Calculations on a C atom (bonded to 2 F and C; one of 2 alike) of intact adsorbed hexafluorobutadiene on fluorinated ($\bar{1}$11) surface of monoclinic HfO$_2$ with 18.3 F atoms per nm² (coverage 0.76 per nm²) with r2SCAN+rVV10 (remark: the surface is metastable, as it has a lower form) yield a minimum bond distance r$_{min}$(C–F) of 1.30 angstrom, a distance from C to its farthest bonded F neighbor of 1.31 angstrom, a d_C-C of 1.33 angstrom and a vertical position with respect to the top non-H surface atom prior to adsorption of 1.8 angstrom. Calculations on Fe_3/NiAl(110) (clean surface) (unreacted with the surface) with r2SCAN+rVV10 (remark: this method missed its lab check; the heaped form may be barely stable, or a saddle) yield an E(heaped or upright) − E(flat-lying) of 1.78 eV. Calculations on NbN in Fm-3m (in uniaxial strain normal to (100), lateral lattice held) with PBEsol (remark: in r2SCAN the structure is unstable, or nearly so, even before it's strained) yield a tensile Cauchy stress σ at a strain of 1.2% of 8.11 GPa, a tensile Cauchy stress σ at a strain of 3% of 17.6 GPa, a tensile Cauchy stress σ at a strain of 6% of 28.2 GPa, a tensile Cauchy stress σ at a strain of 9% of 33.7 GPa, a tensile Cauchy stress σ at a strain of 12% of 36.2 GPa and a tensile Cauchy stress σ at a strain of 15% of 36.5 GPa. Calculations on Y_W–H_ad complex in free-standing monolayer 2H-WS$_2$ with r2SCAN+rVV10 (remark: the same atoms are lower as another defect; not checked against measurements) yield a pairing energy (neutral defects, > 0 is attractive) of 1.59 eV. Calculations on Ta$_4$N$_5$ in No. 87 with PBEsol on rescaled r2SCAN geometries yield a formation energy of -1.26 eV/atom. With r2SCAN, we obtain for an O atom (bonded to 2 Ga and 2 Zn; 3.68 Å from the defect) at an O vacancy holding two H (charge 0; as two H on metals; the missing O was bonded to 2 Ga and 2 Zn; nearest metals Ga at 2.2 Å, Ga at 2.4 Å, Zn at 2.5 Å, Zn at 2.6 Å and Ga at 3.6 Å) in non-crystalline Ga-Zn oxide of metal composition Ga:Zn = 2:1 (remark: not checked against measurements; a learned potential made the glass; with the core hole its sign may differ) an initial-state O 1s core-level binding energy shift relative to the O average in the defect-free film of 0.02 eV and a change in the atom's initial-state O 1s binding energy on introducing the defect of -0.03 eV. With HSE06 on r2SCAN geometries, we obtain for Ni_In at the In core of the Lomer edge dislocation in InP (indium phosphide) in No. 216 (Burgers vector 1/2⟨110⟩, line along ⟨110⟩, glide plane (001), core structure: 5/7 ring, one defect per 16.7 Å of line) (remark: not checked against measurements; the crystal between the cell's cores is strongly sheared) a stable q (core site, E$_F$ − E$_V$ = E$_g$/2) of 1 e, a ground-state charge of the defect in bulk material away from the dislocation, E$_F$ at the middle of the band gap of -1 e and a (0/-1) transition level above the bulk valence band maximum for the defect in bulk material of 0.23 eV. Calculations on HF$_2$⁻-induced Si–O scission of Si(OH)$_3$-OSi(NH$_2$)$_3$ (SiON cluster model) in water (3 further explicit waters, etchant at 1 mol/L, associative path) with PBE0-D3(BJ)/SMD//B3LYP-D4 (remark: this method missed its lab check) yield a Gibbs free energy barrier at 25 °C (largest rise from the reactants or any preceding minimum) of 50.6 kJ mol⁻¹ and a decadic logarithm of the Eyring–Polanyi rate per bond in s⁻¹ at 25 °C with etchant at 1 mol dm⁻³ of 3.9.